At the GGA-PBEsol level, Zn substituting for Ir in RuIr2NiSi8 (space group Cmmm) (substitution level 1/4) shows a substitution energy E_sub of 2.35 eV.